First-principles data

crystal	method	remark	result
a-Hf₀.₅₃Nb₀.₂₈Zn₀.₁₉O₁.₉₅	DFT (r2SCAN)	a learned potential made the glass	static relative permittivity 21.6
amorphous Hf76Mg19La5 oxide	r2SCAN with HSE06's shift	a learned potential made the glass	calculated band gap energy by the Tauc method 5.57 eV; n at 633 nm 2.040
amorphous B69H21N10 at 1.824 g/cm³	r2SCAN with HSE06's shift	a learned potential made the glass; this method failed a lab check: refractive index	n at 633 nm 2.531
a-SiAlOxNy (Si:Al = 79:21, O:N = 49:51)	r2SCAN+rVV10	a learned potential made the glass	material density 2.837 g/cm^3; Young's modulus of elasticity 173 GPa; average cation coordination number 4.04; average distance between bonded atoms 1.725 angstrom; E_form -1.96 eV/atom
amorphous In40Al38Sn22 oxide	DFT (r2SCAN)	a learned potential made the glass	static relative permittivity 12.9
a-Ge₆Sb₆Sn₁₁Te₇₇	r2SCAN with HSE06's shift	a learned potential made the glass	n at 1550 nm 5.081
a-HfZrMgSrOxNy (Hf:Zr:Mg:Sr = 46:34:12:8, O:N = 94:6)	DFT (r2SCAN)	a learned potential made the glass	static relative permittivity 20.9
amorphous Ti67Nb27Ta6 oxide	r2SCAN with HSE06's shift	a learned potential made the glass	calculated band gap energy by the Tauc method 4.11 eV; n at 633 nm 2.314
amorphous B₁₄Co₇₈W₈ alloy	DFT (r2SCAN)	a learned potential made the glass	material density 9.809 g/cm^3; mean coordination number ⟨r⟩ 12.2; average distance between bonded atoms 2.460 angstrom; E_form 0.105 eV/atom
a-Hf₀.₇₄Mg₀.₁₉Al₀.₀₇O₁.₇₇₅	r2SCAN+rVV10	a learned potential made the glass	material density 8.412 g/cm^3; Young's modulus of elasticity 156 GPa; average cation coordination number 6.01; average distance between bonded atoms 2.083 angstrom; E_form -3.59 eV/atom
amorphous Si50Mg27Al23 oxide	DFT (r2SCAN)	a learned potential made the glass	static relative permittivity 6.25
amorphous Co₅₇Fe₁₄Ta₁₈Y₁₁ alloy	DFT (r2SCAN)	a learned potential made the glass	material density 9.773 g/cm^3; mean coordination number ⟨r⟩ 12.2; average distance between bonded atoms 2.712 angstrom; E_form 0.0552 eV/atom